First-principles data

monoclinic LaSiP$_3$ (P2$_1$/c); HSE; calculated direct gap E$_g$^dir 1.58 eV; calculated band gap with SOC 1.27 eV
monoclinic NbHfO₄ (P2₁/c); GW (G₀W₀@HSE06); calculated direct gap E$_g$^dir 2.06 eV; calculated band gap with SOC 1.84 eV; spectral weight of the quasiparticle peak at the VBM 0.79; quasiparticle renormalization factor Z at the CBM 0.80
orthorhombic CsK$_2$BSe$_3$ (Pmmn); HSE; calculated direct gap E$_g$^dir 3.34 eV; calculated band gap with SOC 2.99 eV
Nd4Ge3S12 (R3c); HSE (remark: 4f levels left out); calculated direct gap E$_g$^dir 3.00 eV; vs measured: band gap 2.62 eV (trigonal)
triclinic C$_7$H$_6$BrN$_3$O (P$\bar{1}$); HSE; calculated direct gap E$_g$^dir 3.91 eV; calculated band gap with SOC 3.85 eV
rhombohedral Rb$_2$K$_2$CdAs$_2$ (rubidium potassium cadmium arsenide) (R$\bar{3}$m); HSE; calculated direct gap E$_g$^dir 1.37 eV; calculated band gap with SOC 1.19 eV
MnGeO3 (C2/c); HSE; calculated direct gap E$_g$^dir 2.85 eV
orthorhombic CoC$_4$N$_2$H$_4$Cl$_2$ (Cmmm); HSE; calculated direct gap E$_g$^dir 3.10 eV
monoclinic TlMnCrO$_6$ (thallium manganese chromium oxide) (C2); HSE; calculated direct gap E$_g$^dir 1.32 eV; calculated band gap with SOC 1.26 eV
Ca2CePuN4 (P2/m); HSE; calculated direct gap E$_g$^dir 1.41 eV
KU3O9 (Cmmm); HSE; calculated direct gap E$_g$^dir 2.80 eV
orthorhombic NaPbBr$_2$Cl (Cmcm); r²SCAN+rVV10; calculated direct gap E$_g$^dir 3.82 eV; calculated band gap with SOC 3.10 eV
monoclinic CuN$_4$O$_{10}$ (P2$_1$/m); HSE; calculated direct gap E$_g$^dir 3.42 eV
monoclinic BaLuF$_5$ (barium lutetium fluoride) (C2/c); HSE; calculated direct gap E$_g$^dir 9.50 eV; calculated band gap with SOC 9.46 eV; calculated lowest direct energy gap with spin–orbit effects 9.46 eV
monoclinic Li₂BaGeTe₃S (Cm, no. 8); HSE; calculated direct gap E$_g$^dir 1.21 eV; calculated band gap with SOC 1.21 eV; calculated lowest direct energy gap with spin–orbit effects 1.21 eV
triclinic KTiI$_3$ (potassium titanium iodide) (P1); HSE; calculated direct gap E$_g$^dir 2.25 eV; calculated band gap with SOC 2.24 eV
Mg2(AsO4)F (Cc); HSE; calculated direct gap E$_g$^dir 6.10 eV; calculated band gap with SOC 6.04 eV
rhombohedral CaTh(BO$_3$)$_2$ (R$\bar{3}$); HSE; calculated direct gap E$_g$^dir 6.81 eV; calculated band gap with SOC 6.76 eV; calculated lowest direct energy gap with spin–orbit effects 6.76 eV
orthorhombic AgTaO$_3$ (silver tantalum oxide) (Pnma); HSE; calculated direct gap E$_g$^dir 3.38 eV; calculated band gap with SOC 3.34 eV; calculated lowest direct energy gap with spin–orbit effects 3.34 eV
monoclinic KNaAgBr$_3$ (potassium sodium silver bromide) (P2$_1$/m); HSE; calculated direct gap E$_g$^dir 3.59 eV; calculated band gap with SOC 3.52 eV
orthorhombic CaYAuTe$_3$ (calcium yttrium gold telluride) (Cmcm); HSE; calculated direct gap E$_g$^dir 1.31 eV; calculated band gap with SOC 0.96 eV; calculated lowest direct energy gap with spin–orbit effects 1.10 eV
cubic Sr$_2$NiAsO$_6$ (Fm$\bar{3}$m); HSE; calculated direct gap E$_g$^dir 0.45 eV
monoclinic Sc$_2$BrCl$_3$ (C2/m); r²SCAN+rVV10; calculated direct gap E$_g$^dir 0.30 eV
monoclinic RbTl$_2$MoF$_6$ (rubidium thallium molybdenum fluoride) (P2$_1$/c); HSE; calculated direct gap E$_g$^dir 3.09 eV